{"compound": "VMoN2", "space_group": "P-6m2", "method": "PBEsol", "E_f [eV/atom]": -1.0}
{"compound": "tetragonal Al2S2Se", "space_group": "I41md, tetragonal", "method": "rSCAN", "E_f [eV/atom]": -1.2}
{"compound": "orthorhombic Ti2Au2AlGa3 intermetallic", "space_group": "Fmmm, orthorhombic", "method": "PBEsol", "E_f [eV/atom]": -0.5}
{"compound": "AlGaSSe2", "space_group": "Cc", "method": "r2SCAN", "E_f [eV/atom]": -0.9}
{"compound": "tetragonal Ca8AuBi5 intermetallic", "space_group": "I-4, tetragonal", "method": "r2SCAN", "E_f [eV/atom]": -1.0}
{"compound": "CoIrCu4In6", "space_group": "C2/m", "method": "HSE06", "E_f [eV/atom]": 0.0}
{"compound": "monoclinic RhAsP", "space_group": "P21/c, monoclinic", "method": "r2SCAN", "E_f [eV/atom]": -0.7}
{"compound": "hexagonal Mn2Co2SiGe", "space_group": "P-6m2, hexagonal", "method": "PBEsol", "E_f [eV/atom]": -0.3}
{"compound": "orthorhombic WPt2Ge3 (tungsten platinum germanide)", "space_group": "Pmc21, orthorhombic", "method": "HSE06", "remark": "doubtful: it includes the strain energy of another functional's geometry", "E_f [eV/atom]": -0.4}
{"compound": "In2MnZr2Se6", "space_group": "C2/m", "method": "SevenNet-0 (machine-learned potential)", "E_f [eV/atom]": -0.9}
{"compound": "hexagonal Y3Ir2AgIn3 intermetallic", "space_group": "P-62m, hexagonal", "method": "optB88-vdW", "remark": "doubtful: it includes the strain energy of another functional's geometry", "E_f [eV/atom]": -0.6}
{"compound": "monoclinic AgAlSTe", "space_group": "Cc, monoclinic", "method": "HSE06", "E_f [eV/atom]": -0.7}
{"compound": "MgCdTe2", "space_group": "R3m", "method": "HSE06", "E_f [eV/atom]": -0.8}
{"compound": "monoclinic HfZrNb2N4 (hafnium zirconium niobium nitride)", "space_group": "C2/m, monoclinic", "method": "HSE06", "E_f [eV/atom]": -1.5}
{"compound": "Ti4MoC4", "space_group": "I4/m", "method": "r2SCAN", "E_f [eV/atom]": -0.9}
{"compound": "monoclinic Mg4MnCd3S4Te4", "space_group": "Cm, monoclinic", "method": "PBEsol", "E_f [eV/atom]": -0.7}
{"compound": "monoclinic ordered Hf0.4Zr0.6C", "space_group": "C2/m, monoclinic", "method": "r2SCAN", "E_f [eV/atom]": -1.1}
{"compound": "hexagonal Ti2TaZn6 intermetallic", "space_group": "P6/mmm, hexagonal", "method": "r2SCAN", "E_f [eV/atom]": -0.2}
{"compound": "hexagonal SrIn2N2 (strontium indium nitride)", "space_group": "P63/mmc, hexagonal", "method": "LDA", "remark": "doubtful: it includes the strain energy of another functional's geometry", "E_f [eV/atom]": -0.7}
{"compound": "triclinic Ca10LiIn intermetallic", "space_group": "P-1, triclinic", "method": "r2SCAN+SOC", "remark": "doubtful: it includes the strain energy of another functional's geometry", "E_f [eV/atom]": -0.1}
{"compound": "In4AlP2As3", "space_group": "Cm", "method": "LDA", "remark": "doubtful: it includes the strain energy of another functional's geometry", "E_f [eV/atom]": -0.3}
{"compound": "orthorhombic Ce3In2 intermetallic", "space_group": "Immm, orthorhombic", "method": "PET-OMat-S (machine-learned potential)", "remark": "doubtful: it relaxed to a cell whose proportions differ from the given one's by over 8%", "E_f [eV/atom]": -0.3}
{"compound": "tetragonal Co4Pt5Ni4 intermetallic", "space_group": "I4/m, tetragonal", "method": "PBEsol", "E_f [eV/atom]": 0.0}
{"compound": "monoclinic HfTiZr2Ni2Si6", "space_group": "Cm, monoclinic", "method": "HSE06", "remark": "doubtful: it includes the strain energy of another functional's geometry", "E_f [eV/atom]": -0.5}